Crystal	Case	Method	Remark	Molecular adsorption energy (negative if bound) [eV]
native oxide of molybdenum, modeled as amorphous MoO3 with 4.1 OH per nm²	MoO2Cl2 adsorbed, surface cell area 1.46 nm²	ωB97M-V//r2SCAN+rVV10	not checked against measurements; one patch of a glass that a learned potential made	-0.69
bare W(110)	tetraisopropoxohafnium adsorbed on a full inhibitor layer of aniline (bound by aniline → C6H6N* + ½ H2; 2.0 per nm²), 1.48 nm² cell	rev-vdW-DF2//r2SCAN+rVV10	not checked against measurements	-1.59
Ru (0001), bare	MoO2Cl2 adsorbed on a full inhibitor layer of ethanol (bound by EtOH → C2H5O* + ½ H2; 5.7 per nm²), surface cell area 1.57 nm²	rev-vdW-DF2//r2SCAN+rVV10	not checked against measurements; the adsorbed precursor is ionized, so this holds only at about one per cell	-0.64
amorphous SiO2 with 4.1 OH per nm²	MoO2Cl2 adsorbed on a full inhibitor layer of pyridine (bound by pyridine → pyridine*; 2.1 per nm²), 1.45 nm² cell	rev-vdW-DF2//r2SCAN+rVV10	not checked against measurements; one patch of a glass that a learned potential made; the slab has a lower form	-0.97
a-Al2O3 (7.2 OH/nm²)	trimethylgallium adsorbed on a full inhibitor layer of aniline (bound by aniline + OH* → C6H6N* + H2O; 4.5 per nm²), surface cell area 1.11 nm²	r2SCAN+rVV10	not checked against measurements; one patch of a glass that a learned potential made; the slab has a lower form	-0.42
NH2/NH-terminated amorphous Si3N4 (4.3 NH2/nm², 4.3 NH/nm²)	HfI4 adsorbed on a full inhibitor layer of acetic acid (bound by AcOH + NH2* → C2H3O2* + NH3; 4.3 per nm²), less one molecule per cell,, surface cell area 1.16 nm²	ωB97M-V//r2SCAN+rVV10	not checked against measurements; one patch of a glass that a learned potential made; the slab has a lower form	-2.25
bare TiN(100) slab	MoO2Cl2 adsorbed on a full inhibitor layer of acetylacetone (enol) (bound by Hacac → C5H7O2* + ½ H2; 3.4 per nm²), less one molecule per cell,, surface cell area 1.78 nm²	rev-vdW-DF2//r2SCAN+rVV10	not checked against measurements; it binds more strongly between the inhibitors; the adsorbed precursor is ionized, so this holds only at about one per cell	-0.86
Pt (111), bare	tetrakis(dimethylamido)hafnium adsorbed on a full inhibitor layer of butanethiol (bound by BuSH → C4H9S* + ½ H2; 5.4 per nm²), surface cell area 1.67 nm²	rev-vdW-DF2//r2SCAN+rVV10	not checked against measurements	-0.52